compound; symmetry; case; theory; remark; result
gas-phase formation of In(NH2NH)Cl2 and HCl from InCl3 and N2H4 by protonolysis; -; -; collision-limit rate theory on ωB97M-V//ωB97X-D3(BJ); "this method missed its lab check on rates; no saddle was found, and the real rate may be far lower; the pair may be trapped as a complex"; "base-10 logarithm of an upper limit to the limiting high-pressure rate constant k∞ in cm³ molecule⁻¹ s⁻¹ at 100 °C -22.1; base-10 logarithm of an upper limit to the limiting high-pressure rate constant k∞ in cm³ molecule⁻¹ s⁻¹ at 200 °C -19.4; base-10 logarithm of an upper limit to the limiting high-pressure rate constant k∞ in cm³ molecule⁻¹ s⁻¹ at 300 °C -17.6; base-10 logarithm of an upper limit to the limiting high-pressure rate constant k∞ in cm³ molecule⁻¹ s⁻¹ at 400 °C -16.3"
O_N substitution in the TiN(001)/amorphous HfO2/TiN(001) sandwich containing 5.2 extra O per nm²; -; topmost electrode plane facing the oxide at interface 1, 1 Hf + 5 Ti ligands, Ns = 8.6×10¹³ cm⁻²; r2SCAN; "one site in one model; not checked against measurements"; defect formation energy for electrons exchanged with the electrode Fermi level, with respect to O2 and N2 molecules -2.39 eV
amorphous In-Ga-Zn oxide (In:Ga:Zn = 3:1:2); -; "O atom (bonded to 4 In; 2.55 Å from the defect) at an O vacancy (charge +2; the missing O was bonded to 2 In and 1 Ga; nearest metals In at 2.2 Å, In at 2.5 Å, Ga at 3.0 Å, Ga at 3.1 Å and In at 3.3 Å)"; r2SCAN; "not checked against measurements; a learned potential made the glass; includes a lasting rearrangement of the glass; without the cell's charged background, about 0.2 eV higher per unit of positive charge; with the core hole its sign may differ"; "initial-state oxygen 1s core-electron binding energy minus its mean value in the film without defects -0.15 eV; defect-induced initial-state shift in the O 1s binding energy of the same atom -0.14 eV"
gaseous GaMeCl2; -; name: dichloro(methyl)gallium; r2SCAN-D4//ωB97X-D3(BJ); not checked against measurements; "adiabatic ionization energy (AIE) 10.08 eV; adiabatic electron affinity EA_ad 1.23 eV; vertical detachment energy of the anion 2.39 eV"
bare Cu(111) surface; -; N atom (bonded to H and 2 C) of intact adsorbed imidazole, adsorbed at a surface density of 1.14 × 10¹⁴ per cm²; PBEsol ΔSCF on r2SCAN+rVV10 geometries; "not checked against measurements; the hole is probably overscreened in this small cell; a charge-transfer final state, so the main line may lie higher"; core-level N 1s binding-energy shift (relative to N bonded to H and 2 C in gaseous imidazole, after adding the adsorbate-free surface's work function) -0.18 eV
gas-phase bond fission of CHClI yielding CHI + Cl; -; -; CCSD(T)//ωB97X-D3(BJ); "not checked against measurements; a ground state's spin is unsure; spin-contaminated"; ΔE_diss(0 K) 3.63 eV
the reaction TaF2* → TaF* + F* on N-terminated ε-TaN(10-11); -; -; rev-vdW-DF2; this method missed its lab check; energy barrier for the surface reaction from the adsorbed initial state 0.66 eV
Rh2Si; Pnma, orthorhombic; at the r2SCAN equilibrium geometry, lattice constants ordered b < a < c; r2SCAN; -; "ballistic-limit conductance per cross-sectional area, current crossing the (001) plane 0.591 ×10¹⁵ S/m²; ballistic-limit conductance per cross-sectional area, current crossing the (100) plane 0.505 ×10¹⁵ S/m²; ballistic-limit conductance per cross-sectional area, current crossing the (010) plane 0.488 ×10¹⁵ S/m²; ballistic-limit conductance per cross-sectional area, current crossing the (110) plane 0.492 ×10¹⁵ S/m²; ballistic-limit conductance per cross-sectional area, current crossing the (101) plane 0.549 ×10¹⁵ S/m²; ballistic-limit conductance per cross-sectional area, current crossing the (011) plane 0.530 ×10¹⁵ S/m²"
loss of SiH3 from Si(SiH3)Cl2 to give SiCl2 in the gas phase; -; -; CCSD(T)//ωB97X-D3(BJ); not checked against measurements; ΔE_diss(0 K) 1.50 eV
amorphous InGaZnO_x (In/Ga/Zn molar ratio 3/2/1); -; "O atom (bonded to 2 In and 1 Ga; 3.29 Å from the defect) at an O vacancy (charge 0; the missing O was bonded to 3 In and 1 Ga; nearest metals Ga at 1.4 Å, In at 1.8 Å, In at 2.3 Å, In at 2.9 Å and Ga at 3.7 Å)"; HSE06 on r2SCAN geometries; "such values missed their lab check; a learned potential made the glass; the structure isn't a minimum in HSE06"; ¹⁷O NMR quadrupolar coupling parameter C_Q 5.91 MHz
layered hexagonal AlN, held flat; -; epitaxially strained to the (0001) plane of the wurtzite phase at -3% biaxial strain; r2SCAN+rVV10; -; "mean Bader net atomic charge on aluminum 2.53 e; mean Bader net atomic charge on nitrogen -2.53 e"
gaseous AuI; -; name: gold monoiodide; r2SCAN-D4//ωB97X-D3(BJ); not checked against measurements; adiabatic electron affinity EA_ad 2.22 eV
reaction 4 RuAl(s) + [Al(N(CH3)2)3]2(g) → 6 AlN(s) + 4 Ru(s) + 3 C(s) + 9 CH4(g); -; -; RPBE//rev-vdW-DF2; this method missed its lab check, putting depositions too far uphill; "E_elec(products) − E_elec(reactants) -12.83 eV; thermodynamic driving force as ΔG of reaction at 200 °C, each gas at 1 bar -18.16 eV; thermodynamic driving force as ΔG of reaction at 300 °C, each gas at 1 bar -19.10 eV; thermodynamic driving force as ΔG of reaction at 400 °C, each gas at 1 bar -20.02 eV"
gaseous WF5(NCO); -; name: pentafluoro(isocyanato)tungsten; ωB97X-D3(BJ); -; "net atomic charge of tungsten in the Hirshfeld scheme 0.97 e; net charge on each F atom from Hirshfeld population analysis -0.17 e; Hirshfeld charge on the isocyanato ligand -0.11 e"
fcc Al Σ5 (740)/(810)[001] ATGB; -; -; r2SCAN; not checked against measurements; "W_sep referenced to bulk-cut surfaces after relaxation 1.60 J m⁻²; perfect-crystal cleavage energy for the planes of the boundary 2.27 J m⁻²"
Al0.67Sc0.33N (wurtzite), La content 16.7% of cation sites; -; (0001) layer under equibiaxial strain of 0%, one Al24Sc16La8N48 special quasi-random cell, domain-wall-free polarity inversion through the h-BN-like layered structure; r2SCAN+rVV10; -; "anion switching displacement relative to the cations (mean) 1.035 Å; anion effective charge Z_eff averaged over its displacement -3.00 e"
pre-reaction adduct for gas-phase formation of CH3CHSH and Si(OH)(OSiH3)3 from CH3CH2SH and Si(O)(OSiH3)3; -; "doublet; second reactant: a molecular model of a non-bridging oxygen, which is an Si-O radical; surface modeled: silica"; ωB97M-V//ωB97X-D3(BJ); not checked against measurements; enthalpy change from the free reactants at 298 K -67.6 kJ/mol
dissociative electron attachment to gas-phase Nb(SiH3)Cl4 yielding Nb(SiH3)Cl3⁻ + Cl; -; -; PBE0-D3(BJ)//ωB97X-D3(BJ); not checked against measurements; 0 K thermochemical threshold energy 0.76 eV
gaseous TiCpH; -; name: (cyclopentadienyl)hydridotitanium; ωB97M-V//ωB97X-D3(BJ); -; ground state multiplicity M 3
the reaction CN* → C* + N* on Si-terminated NiSi2(111); -; -; rev-vdW-DF2; not checked against measurements; surface reaction energy ΔE, each adsorbate in its own cell 1.98 eV
clean GaN (11-20); -; reaction Ge (adatom) + Ga (top layer) → Ge (top layer) + Ga (adatom) (an adatom's exchange into the top layer), 1.14 nm² slab cell; HSE06-D3(BJ)//r2SCAN+rVV10; not checked against measurements; "activation energy 1.32 eV; reverse barrier height Eb,rev 1.88 eV; overall activation energy, largest rise from any state to a later one 1.32 eV"
substitutional Ge atom in the topmost atomic layer of the stepped Rh(211) surface; -; -; rev-vdW-DF2; this method missed its lab check on pure metals; "energy to replace one rhodium atom with germanium using the elemental solids as reservoirs -2.22 eV; energy of the impurity at this site relative to the same kind of site 4.5 Å deep (negative means more stable here) -1.69 eV"
amorphous SiOₓ with x = 1.5 (modelled as Si44O66); -; reaction Si-O + H2O → Si-OH + H-O of one molecule with one Si-O bond, at one 1.6 Å bond picked as typical, with the attacked Si bonded to 4 O, and the leaving O to 2 Si at an angle of 156° to the bond, before the molecule comes; r2SCAN+rVV10; the glass is a bond-switching model; "attacked-Si Bader charge 3.27 e; AIM charge on the departing oxygen atom -1.64 e"
amorphous HfO2 with 6.7 OH/nm²; -; "reaction [C4H11O3P]* + Ru(tmm)(CO)3 → [C4H11O3P]Ru(tmm)(CO)2* + CO (Ru(tmm)(CO)3 = tricarbonyl(trimethylenemethane)ruthenium) at a full inhibitor layer of butylphosphonic acid (bound by BuPO3H2 + OH* → PC4H10O3* + H2O; 3.3 per nm²), 1.19 nm² surface unit cell, gas-phase pressure of 10 Pa"; transition-state theory on HSE06-D3(BJ)//r2SCAN+rVV10; "not checked against measurements; one patch of a glass that a learned potential made; with estimated vibrations"; "log10 of the net turnover frequency in s⁻¹ at 150 °C, neglecting competing reactions -22.1; log10 of the net turnover frequency in s⁻¹ at 250 °C, neglecting competing reactions -17.9; log10 of the net turnover frequency in s⁻¹ at 350 °C, neglecting competing reactions -15.1"
Pca2₁ Hf0.5Zr0.5O2 with 3.12% Ca on cation sites, compensated by vacancies on 1.56% of O sites; -; ε = -1% (biaxial), (111) film, Zr16Hf15CaO63 SQS supercell, uniform P reversal, spacer and polar layers trading places; r2SCAN+rVV10; -; "anion switching displacement relative to the cations (mean) 0.549 Å; anion effective charge Z_eff averaged over its displacement -1.97 e"
cyclo[CCCH2CH2CHCHCH2CH2]* + * → cyclo[CCCH2CH2CHCHCH2CH]* + H* over Ru(0001); -; -; harmonic transition-state theory on r2SCAN+rVV10//rev-vdW-DF2; the same calculation in rev-vdW-DF2 missed its lab check on barriers; "log10 k_fwd (s⁻¹) at 200 °C 11.1; log10 k_fwd (s⁻¹) at 300 °C 11.4; log10 k_fwd (s⁻¹) at 400 °C 11.7; log10(k_rev/s⁻¹) at 300 °C, per site at unit coverages 7.2"
the reaction CH3OH* → CH3O* + H* on Al-terminated Al3Ta(110); -; -; rev-vdW-DF2; this method missed its lab check; "energy barrier for the surface reaction from the adsorbed initial state 0.48 eV; transition-state energy referenced to the vapour-phase reactant -0.26 eV"
β-Si3N4(0001) with 6.0 × 10¹⁴ F/cm² and 6.0 × 10¹⁴ NH/cm²; -; etch step (*N)2(*NH)SiF + HF(g) + HF(g) → (*N)2SiF2···*NH2 + HF(g) (HF adding across the Si-N back bond (to *NH), with a second HF as the proton's relay), periodic slab with a lateral area of 1.50 nm²; r2SCAN+rVV10; "this method missed its lab check on barriers; a lower path may exist"; "Ea (from the adsorbed state) 0.92 eV; transition-state energy relative to the separated reactants 0.14 eV; reverse barrier height measured from the adsorbed product state 0.45 eV"
an isolated pair of neutral Ca and Cd atoms; -; lowest electronic state found, relative to the separate atoms; scalar-relativistic MP2; not checked against measurements; "E_int at R = 0.3 Å 6613.8 eV; E_int at R = 0.35 Å 4451.7 eV; E_int at R = 0.4 Å 3122.2 eV; E_int at R = 0.45 Å 2263.1 eV; E_int at R = 0.5 Å 1685.0 eV; E_int at R = 0.6 Å 983.7 eV"
amorphous SiO2 with 4.1 OH/nm²; -; "tricarbonyl(2,3-dimethylbutadiene)ruthenium adsorbed on a full inhibitor layer of trimethoxy(propyl)silane (bound by Si(nPr)(OMe)3 + H* → SiC5H13O2* + CH4O; 2.8 per nm²), less one molecule per cell,, 1.45 nm² surface unit cell, gas-phase pressure of 10 Pa"; transition-state theory on r2SCAN+rVV10; "not checked against measurements; one patch of a glass that a learned potential made; the slab has a lower form; with estimated vibrations"; log10 of the equilibrium fractional coverage of the molecular (non-dissociated) precursor state at 250 °C, ignoring its reactions -6.7
[Zr(OH)4(H2O)2](aq) + H2PO2⁻(aq) + H⁺(aq) ⇌ [Zr(H2PO2)(OH)3(H2O)2](aq) + H2O; -; ligand, in any protonation state: hypophosphite; ωB97M-V/SMD//B3LYP-D4 with 12 explicit outer waters plus a DLPNO-CCSD(T) correction found without them; not checked against measurements, and ωB97M-V/SMD's mean absolute error on binding constants is 1.8 log units; logarithmic equilibrium constant log K at 25 °C 11.6
reaction NiCp(NO)(g) + 1/2 Si2Cl6(g) + 9/2 H2(g) → NiSi(s) + CpH(g) + 3 HCl(g) + NH3(g) + H2O(g); -; -; rev-vdW-DF2; this method missed its lab check, putting depositions too far uphill; "E_elec(products) − E_elec(reactants) -2.03 eV; thermodynamic driving force as ΔG of reaction at 200 °C, each gas at 1 bar -1.87 eV; thermodynamic driving force as ΔG of reaction at 300 °C, each gas at 1 bar -1.94 eV; thermodynamic driving force as ΔG of reaction at 400 °C, each gas at 1 bar -2.00 eV"